Calculated properties

* P/Rh(100) adlayer system with atomic P, slab cell with a surface area of 1.16 nm²: rev-vdW-DF2 work function Φ at 0.9 nm⁻² 5.39 eV, mean atoms-in-molecules (Bader) net charge per adsorbate at 0.9 per square nanometre 0.06 e, work function Φ at 2.6 nm⁻² 5.42 eV, mean atoms-in-molecules (Bader) net charge per adsorbate at 2.6 per square nanometre 0.07 e, work function Φ at 5.2 nm⁻² 5.33 eV, mean atoms-in-molecules (Bader) net charge per adsorbate at 5.2 per square nanometre 0.10 e
* the gas-phase protolysis Ti(OH)2I2 + H2O → Ti(OH)3I + HI: CCSD(T)//ωB97X-D3(BJ) (remark: the same calculation in ωB97M-V missed its lab check on transition metals' reaction enthalpies) enthalpy of reaction at 298 K 14.0 kJ mol⁻¹
* Zn-doped tetragonal (P42/nmc) Hf0.5Zr0.5O2 with Zn on 3.12% of cation sites and compensating vacancies on 1.56% of O sites, epitaxially strained to the (111) plane of the polar phase at +2% biaxial strain, in its own lowest-energy orientation, single Zr16Hf15ZnO63 SQS: r²SCAN+rVV10 (remark: this method missed its lab check; the tetragonal cell is distorted, and is tetragonal only on average) orientationally averaged static dielectric constant, clamped cell 35.5, clamped static out-of-plane κ for a fourfold axis about 55° to the film normal 30.3, lowest principal static dielectric constant at constant strain 20.1, ε2^S (static, ε1^S ≤ ε2^S ≤ ε3^S, principal values) 41.7, maximum principal value of the clamped static dielectric tensor (constant strain) 44.8
* C-type Sc2O3, Mg-vacancy pair (Mg(Sc)–V(Sc)), ground-state configuration in each charge state: HSE06 (remark: the spin is unsure; not checked against measurements) relaxation volume in charge state 0 2.5 Å³, lower bound over defect orientations of the formation energy change per unit tensile biaxial strain in the (001) plane, defect charge 0 -61 meV/%, largest (most positive or least negative) strain derivative of the formation energy among defect orientations, (001) biaxial tension, q = 0 12 meV/%, strain derivative of the defect formation energy for uniaxial stress along [110] (tensile strain positive), charge state 0, minimum over defect orientations -76 meV/%, highest slope of formation energy vs. tensile strain among defect orientations, uniaxial stress along [110], charge 0 85 meV/%
* bare AlN(10-10), band of the symmetric N-C stretch of CH3 bonded to N (the higher in wavenumber of 2 such; 3 modes per cell) at the reacting site after the step Hf(NMe2)4 → Hf(NMe2)3* + NMe2*, 0.9 nm² cell: r²SCAN+rVV10 (remark: the product may have lower forms) intensity-weighted centroid of the harmonic frequencies 949 cm⁻¹, harmonic frequency of the deuterated isotopologue (D replacing H) 826 cm⁻¹
* α-cristobalite SiO2(101) with 4.9 single silanols per nm², band of the O-H stretch of OH bonded to Hf (one mode per cell) at the reacting site after the step O-HfI3* + H2O → O-HfI2(OH)* + HI (earlier: HfI4 binds at O-H and loses I as HI), 1.6 nm² cell: r²SCAN+rVV10 (remark: the product may have lower forms) average length of the stretching bonds 0.962 Å, Cartesian interatomic force constant along the bond 49.6 eV/Å²
* amorphous InGaZnO4 generated with a cooling rate of 270 K/ps, Ga atom (bonded to 4 O; 3.41 Å from the defect) at an O vacancy with one H 2.7 Å away (charge -1; as H on metal; the missing O was bonded to 1 In, 1 Ga and 1 Zn; the metals nearest to the vacant site are In at 1.3 Å, Ga at 1.6 Å, Zn at 2.7 Å, In at 3.1 Å and Ga at 3.4 Å): r²SCAN (remark: such values missed their lab check; a learned potential made the glass; metals trap two of the electrons, and in HSE06 such forms are almost never as stable as charge +1) ⁷¹Ga C_Q -12.4 MHz, quadrupolar asymmetry 0.38
* a shorted capacitor of tetragonal (P4mm) PbZr0.5Ti0.5O3 (001) between VN(001) electrodes, 17 cation planes thick, ending in (Zr,Ti)O2, ordered alloy, rock-salt VN strained to fit the film, abrupt single-domain model, planes counted from the interface that the polarization points away from: r²SCAN+rVV10 (remark: not checked against measurements) out-of-plane polar cation–anion displacement in cation layer 1 0.38 Å, out-of-plane polar cation–anion displacement in cation layer 2 0.42 Å, out-of-plane polar cation–anion displacement in cation layer 3 0.34 Å, out-of-plane polar cation–anion displacement in cation layer 4 0.45 Å, out-of-plane polar cation–anion displacement in cation layer 5 0.33 Å, out-of-plane polar cation–anion displacement in cation layer 6 0.45 Å
* cubic BAs (space group F-43m, cubic), interstitial H, q = +1, point group Cs: RPBE at r²SCAN's lattice bond length r(H–B) at the defect centre (64-site cell, one-point Brillouin-zone sampling) 1.248 Å
* P adlayer on the Al-terminated Ni2Al3(10-11) surface, slab cell with a surface area of 1.21 nm²: rev-vdW-DF2 (remark: not checked against measurements) integral formation energy per adsorbate at 0.8 nm⁻², PH3(g)/H2(g) references -2.06 eV, integral formation energy per adsorbate at 2.5 nm⁻², PH3(g)/H2(g) references -2.03 eV, integral formation energy per adsorbate at 4.1 nm⁻², PH3(g)/H2(g) references -1.96 eV, integral formation energy per adsorbate at 5.0 nm⁻², PH3(g)/H2(g) references -1.67 eV, integral formation energy per adsorbate at 6.6 nm⁻², PH3(g)/H2(g) references -1.25 eV, integral formation energy per adsorbate at 8.3 nm⁻², PH3(g)/H2(g) references -1.03 eV
* monoclinic HfO2, Si-Sn pair (Si(Hf)–Sn(Hf)), charge +1, spin 1/2, about C1 symmetry, nucleus: O with 4 Hf at 2.14 to 2.31 Å, 2.48 Å from the atom with the most spin: HSE06 site-projected net spin of p character (PAW sphere) 0.038 electrons
* amorphous In-Ga-Zn-O (In:Ga:Zn = 2:1:2), In atom (bonded to 5 O; 2.76 Å from the defect) at interstitial H (charge +1; as a hydroxyl; nearest metals Zn at 2.5 Å, In at 2.7 Å, Zn at 2.7 Å, In at 2.8 Å and In at 3.5 Å): LAK on r²SCAN geometries (remark: such values missed their lab check, which had only other elements; a learned potential made the glass; includes a lasting rearrangement of the glass) C_Q(¹¹⁵In) -70 MHz